First-principles data

When Nb3IrSi4 [Pm] is calculated with r2SCAN+rVV10 (remark: doubtful: it includes the strain energy of another functional's geometry), the enthalpy of formation is -0.49 eV per atom.
When ordered Ge0.8Si0.2 [Imma] is calculated with PBEsol, the volume is 22.2 Å³/atom.
When BeCd2HgSe4 [Pm] is calculated with PBE, the bulk elastic modulus is 49 GPa.
When wurtzite AlSb is calculated with PBEsol, the lowest optical phonon frequency at Γ (imaginary shown as negative) is 43.83 cm-1.
When Sc2La [Fd-3m] is calculated with PBE, the ρ is 4.142 g/cc, the nearest-neighbor distance averaged over all atoms is 3.373 Å, the length of lattice vector a is 9.020 Å and the mean distance between the scandium site and the 6 closest atoms is 3.189 Å.
We ran SevenNet-0 (machine-learned potential) on Sc3MnBC3 [Cm] and found that its Hill shear modulus is 61.85 GPa and its modulus of elasticity (Hill average) is 159.8 GPa.
When NiAl2 [I4/mmm] (+6.75% shear strain between [001] and [100]) is calculated with r2SCAN, the lowest optical phonon frequency at Γ (imaginary shown as negative) is 175.0 cm-1.
When a 2D sheet of MnPS3 is calculated with PBE (remark: not the ground state), the E_vac − E_CBM is 5.18 eV.
We ran PBEsol on YScInN3 [I4mm] and found that its orientationally averaged effective hole mass (harmonic average) is 0.377 m_e.
When ordered Sn0.5Ge0.5S [R-3m] is calculated with MACE-MPA-0 (machine-learned potential), the volume is 22.6 Å³/atom.
We ran PBE+SOC on AuCl [Fm-3m] and found that its N(E) within ~0.2 eV of E_F is 0.345 states/eV per atom and its mean Fermi velocity ⟨v_F⟩ is 3.749 10⁵ m/s.
When MgLa2O4 [I4/mmm] (-0.8% (001) biaxial strain) is calculated with PET-OMat-S+D3(BJ) (machine-learned potential), the strain-induced change in total energy is 1.365 meV atom⁻¹ and the average in-plane normal stress (+ tensile, − compressive) is -2.089 GPa.
We ran LDA on a 2D sheet of ordered Cd0.75Zn0.25F2 (remark: doubtful) and found that its orientationally averaged effective hole mass (harmonic average) is 5.209 m_e.
We ran r2SCAN on MoCrSi2 [P21] (+1.6% (100) biaxial strain) and found that its N(E) within ~0.2 eV of E_F is 0.861 states/eV per atom, its strain-induced change in total energy is 9.163 meV atom⁻¹ and its average in-plane normal stress (+ tensile, − compressive) is 6.513 GPa.
We ran GW (G₀W₀@PBE) on zinc-blende Si0.5Ge0.5 [F-43m] and found that its theoretical smallest direct gap is 2.337 eV.
We ran r2SCAN+rVV10 on WReS2Se2 [P-6m2] and found that its N(E) within ~0.2 eV of E_F is 0.439 states/eV per atom.